Crystal & Space group & Functional & Remark & κ$_L$,max/κ$_L$,min at 300 K from the r²SCAN+U phonon BTE & Lattice thermal conductivity along the least conductive direction at 300 K (BTE, r2SCAN+U) [W m⁻¹ K⁻¹] & Mean phonon thermal conductivity κ$_{ph}$ at 300 K calculated using r2SCAN with a Hubbard U correction [W m⁻¹ K⁻¹] \\
\hline
Fe$_{14}$O$_{15}$ & P$\bar{1}$ & Boltzmann equation in r2SCAN+U & without scattering by spins & 1.13 & 5.37 & 5.69 \\